* Zn3SbBr3 (Pm, monoclinic): r2SCAN+rVV10 hole mass (along b) 0.12 m_e, hole mass (at 18° from [10−1]) 1.9 m_e, hole mass (at 19° from [101]) 2.2 m_e
* MgNiO2 (I41/amd, tetragonal): r2SCAN+U hole mass (in the ab plane) 1.6 m_e, hole mass (along c) 2.7 m_e
* Sr2(BO3)Br (P-3m1, trigonal): r2SCAN hole mass (in the ab plane) 1.1 m_e
* Ba3MgRe2N6 (P-3m1, trigonal): r2SCAN hole mass (in the ab plane) 0.99 m_e